formula; system; theory; remark; migration barrier of the Si vacancy (along [310]) [eV]; migration barrier of the Si vacancy (along [-130]) [eV]; migration barrier of the Si self-interstitial (along [310]) [eV]; migration barrier of the Si self-interstitial (along [-130]) [eV]
Si self-diffusion along the Σ5 (001) twist grain boundary in diamond-cubic Si; in the 0 charge state; HSE06; not checked against measurements; 2.02; 2.02; 1.04; 1.26